crystal & case & method & result \\
\hline
gaseous MoCl2(CO)3⁻ & doublet, anion of: tricarbonyldichloromolybdenum & ωB97X-D3(BJ) & shortest center-to-ligand Mo-Cl distance 2.411 Å; maximum Mo–Cl distance (central atom to ligand) 2.424 Å; shortest center-to-ligand Mo-C distance 1.911 Å; maximum Mo–C distance (central atom to ligand) 1.983 Å; θ$_{min}$(C–Mo–C) 80 degrees; largest C–Mo–C bond angle 91 degrees \\
gaseous MoCl5(NiPr2) & - & PBE0-D3(BJ) & shortest Mo-Cl bond length (center to ligand) 2.295 Å; longest center-to-ligand Mo-Cl distance 2.325 Å; Mo-N bond distance, center to ligand 1.933 Å; intrinsic atomic orbital charge on the central Mo 1.32 e; q$_{Bader}$(Mo), central atom 2.33 e \\
gaseous MoCl4(NCMe)2⁺ & doublet, cation of: bis(acetonitrile)tetrachloromolybdenum & ωB97X-D3(BJ) & shortest center-to-ligand Mo-Cl distance 2.211 Å; maximum Mo–Cl distance (central atom to ligand) 2.230 Å; center–ligand internuclear distance R(Mo–N) 2.225 Å; θ$_{min}$(Cl–Mo–Cl) 94 degrees; largest Cl–Mo–Cl bond angle 154 degrees; smallest angle subtended at molybdenum by its chlorine and nitrogen neighbours 81 degrees \\
gaseous MoCl5(PH3) & - & PBE0-D3(BJ) & shortest Mo-Cl bond length (center to ligand) 2.225 Å; longest center-to-ligand Mo-Cl distance 2.318 Å; Mo-P bond distance, center to ligand 2.585 Å; intrinsic atomic orbital charge on the central Mo 1.14 e; q$_{Bader}$(Mo), central atom 2.06 e \\
gaseous MoCl4(OMe) & name: tetrachloro(methoxo)molybdenum & ωB97X-D3(BJ) & shortest center-to-ligand Mo-Cl distance 2.243 Å; maximum Mo–Cl distance (central atom to ligand) 2.314 Å; distance between the molybdenum and oxygen atoms 1.763 Å; θ$_{min}$(Cl–Mo–Cl) 88 degrees; largest Cl–Mo–Cl bond angle 173 degrees; smallest angle subtended at molybdenum by its chlorine and oxygen neighbours 91 degrees \\
gaseous MoCl4(NCMe)⁺ & doublet, cation of: (acetonitrile)tetrachloromolybdenum & ωB97X-D3(BJ) & shortest center-to-ligand Mo-Cl distance 2.181 Å; maximum Mo–Cl distance (central atom to ligand) 2.188 Å; distance between the molybdenum and nitrogen atoms 2.217 Å; θ$_{min}$(Cl–Mo–Cl) 96 degrees; largest Cl–Mo–Cl bond angle 126 degrees; smallest angle subtended at molybdenum by its chlorine and nitrogen neighbours 84 degrees \\
gaseous MoCl4Br⁻ & triplet, anion of: bromotetrachloromolybdenum & ωB97X-D3(BJ) & shortest center-to-ligand Mo-Cl distance 2.261 Å; maximum Mo–Cl distance (central atom to ligand) 2.376 Å; distance between the molybdenum and bromine atoms 2.531 Å; smallest angle subtended at molybdenum by its bromine and chlorine neighbours 90 degrees; maximum Br-Mo-Cl angle 180 degrees; θ$_{min}$(Cl–Mo–Cl) 90 degrees \\